DFT results

According to r2SCAN+rVV10 on rev-vdW-DF2 geometries, an ordered monolayer of the thiol C6HF5S (R-SH → RS* + ½ H2, R = pentafluorophenyl) on bare Ir(111) (3.14 molecules per nm², 2 per cell) (remark: not checked against measurements; a thicker slab probably binds a little more strongly; a ring has leant over, and binds through its carbons) has a reaction energy per molecule (from the uncoated surface and the gas, negative if favourable) of -2.29 eV.

According to BEEF-vdW on rev-vdW-DF2 geometries, an ordered monolayer of the amine C10H6F17N (R-NH2 → RNH2*, R = 1H,1H,2H,2H-perfluorodecyl) on (001) face of bare monoclinic ZrO₂ (1.86 molecules/nm², 1 per cell) (remark: not checked against measurements; the surface may rebuild to a lower form) has a reaction energy per molecule (from the uncoated surface and the gas, negative if favourable) of -1.81 eV.